Simulation summary

transition-state theory on PBEsol with r2SCAN+rVV10's prefactor gives a lone Ru adatom on two epitaxial Zn monolayers strained to the in-plane lattice of the underlying Cu(111) (remark: not checked against measurements; the adatom is metastable, as it's lower once it enters or rearranges the surface; functionals disagree on its spin; the added element's arrangement is assumed) a site-to-site jump frequency per path along the easiest direction at 25 °C of 0.018 s⁻¹, a site-to-site jump frequency per path along the easiest direction at 100 °C of 14 s⁻¹, a site-to-site jump frequency per path along the easiest direction at 250 °C of 28000 s⁻¹ and a site-to-site jump frequency per path along the easiest direction at 400 °C of 1.9e+06 s⁻¹.
transition-state theory on RPBE with r2SCAN+rVV10's prefactor predicts that an isolated Mo adatom on Ru(0001) whose top layer contains Pt at a fraction of 1/4 (remark: not checked against measurements; the added element's arrangement is assumed) has a site-to-site jump frequency per path along the easiest direction at 25 °C of 8.7e-07 s⁻¹, a site-to-site jump frequency per path along the easiest direction at 100 °C of 0.0044 s⁻¹, a site-to-site jump frequency per path along the easiest direction at 250 °C of 73 s⁻¹ and a site-to-site jump frequency per path along the easiest direction at 400 °C of 16000 s⁻¹.
transition-state theory on r2SCAN+rVV10 predicts that a single Cu adatom on Ir(111) under 3% of biaxial compression (remark: not checked against measurements) has a site-to-site jump frequency per path along the easiest direction at 25 °C of 6.1e+09 s⁻¹, a site-to-site jump frequency per path along the easiest direction at 100 °C of 2e+10 s⁻¹ and a site-to-site jump frequency per path along the easiest direction at 250 °C of 7.6e+10 s⁻¹.
transition-state theory on PBEsol with r2SCAN+rVV10's prefactor predicts that a single Ru adatom on Mo(110) under 1.5% of biaxial compression (remark: not checked against measurements) has a site-to-site jump frequency per path along the easiest direction at 25 °C of 0.25 s⁻¹, a site-to-site jump frequency per path along the easiest direction at 100 °C of 100 s⁻¹, a site-to-site jump frequency per path along the easiest direction at 250 °C of 91000 s⁻¹ and a site-to-site jump frequency per path along the easiest direction at 400 °C of 4e+06 s⁻¹.
transition-state theory on r2SCAN+rVV10 with RPBE's prefactor predicts that a V adatom on Co(0001) (remark: this method missed its lab check on barriers; functionals disagree on its spin; only a scale, as the barrier is under 3 kT) has a site-to-site jump frequency per path along the easiest direction at 250 °C of 2.6e+11 s⁻¹ and a site-to-site jump frequency per path along the easiest direction at 400 °C of 4.6e+11 s⁻¹.
transition-state theory on PBEsol with r2SCAN+rVV10's prefactor gives an isolated Cu adatom on W(110) whose top layer contains Ta at a fraction of 1/4 (remark: not checked against measurements; the added element's arrangement is assumed) a site-to-site jump frequency per path along the easiest direction at 25 °C of 7700 s⁻¹, a site-to-site jump frequency per path along the easiest direction at 100 °C of 370000 s⁻¹, a site-to-site jump frequency per path along the easiest direction at 250 °C of 3.1e+07 s⁻¹ and a site-to-site jump frequency per path along the easiest direction at 400 °C of 3.5e+08 s⁻¹.
transition-state theory on r2SCAN+rVV10 predicts that a lone manganese adatom on the graphene surface (remark: this method missed its lab check on barriers; the prefactor is assumed, and may be tenfold off) has a site-to-site jump frequency per path along the easiest direction at 25 °C of 4.8e+10 s⁻¹ and a site-to-site jump frequency per path along the easiest direction at 100 °C of 1.6e+11 s⁻¹.
transition-state theory on r2SCAN+rVV10 with PBEsol's prefactor predicts that a single Cu adatom on Rh(110) (remark: this method missed its lab check on barriers; the slab's magnetism may be an artefact) has a site-to-site jump frequency per path along the easiest direction at 25 °C of 12000 s⁻¹, a site-to-site jump frequency per path along the easiest direction at 100 °C of 580000 s⁻¹, a site-to-site jump frequency per path along the easiest direction at 250 °C of 4.7e+07 s⁻¹ and a site-to-site jump frequency per path along the easiest direction at 400 °C of 5.3e+08 s⁻¹.
transition-state theory on r2SCAN+rVV10 gives a Ru adatom on Pt(100) (remark: this method missed its lab check on barriers) a site-to-site jump frequency per path along the easiest direction at 25 °C of 5.3e-10 s⁻¹, a site-to-site jump frequency per path along the easiest direction at 100 °C of 1.3e-05 s⁻¹, a site-to-site jump frequency per path along the easiest direction at 250 °C of 1.2 s⁻¹ and a site-to-site jump frequency per path along the easiest direction at 400 °C of 720 s⁻¹.
transition-state theory on r2SCAN+rVV10 with PBEsol's prefactor gives a single Pd adatom on Pd(111) (remark: this method missed its lab check on barriers; the slab's magnetism may be an artefact; only a scale, as the barrier is under 3 kT) a site-to-site jump frequency per path along the easiest direction at 250 °C of 1.2e+11 s⁻¹ and a site-to-site jump frequency per path along the easiest direction at 400 °C of 2.2e+11 s⁻¹.
transition-state theory on rev-vdW-DF2 with r2SCAN+rVV10's prefactor predicts that a single In adatom on monolayer MoS2 (remark: the same calculation in r2SCAN+rVV10 missed its lab check on barriers; the program warned about an electronic state; only a scale, as the barrier is under 3 kT) has a site-to-site jump frequency per path along the easiest direction at 25 °C of 1.4e+11 s⁻¹, a site-to-site jump frequency per path along the easiest direction at 100 °C of 2.4e+11 s⁻¹, a site-to-site jump frequency per path along the easiest direction at 250 °C of 4.4e+11 s⁻¹ and a site-to-site jump frequency per path along the easiest direction at 400 °C of 6.1e+11 s⁻¹.